hexagonal GdCsO2 (space group P63/mmc) | DFT (r2SCAN) | mean Bader charge (Cs) 0.78 e | mean Bader charge (Gd) 2.09 e | mean Bader charge (O) -1.44 e
Hf2Pd4Cu3 (space group C2/m) | DFT (r2SCAN) | mean Bader charge (Hf) 1.76 e | mean Bader charge (Pd) -0.74 e | mean Bader charge (Cu) -0.19 e